DFT results

Ca on Ga's site next to Mn on Ga's site in wurtzite GaN [P63mc] (charge +1, spin 1, about Cs symmetry, nucleus: Ga with 4 N at 1.92 to 2.02 Å, 3.17 Å from the atom with the most spin, mean of 2 alike) was studied in PBEsol on HSE06 geometries, where its nuclear quadrupole coupling constant (NQCC) of gallium-69 equals 21.9 MHz and its spin density integrated over the atom's Voronoi cell equals 0.010 electrons.